When Sc₄CSb₂ [I4/mmm] is calculated with DFT (PBEsol), the bulk modulus is 86 GPa.
When Sc₄PtCo₂Ga [R3̄m] is calculated with DFT (PBEsol), the bulk modulus is 119 GPa.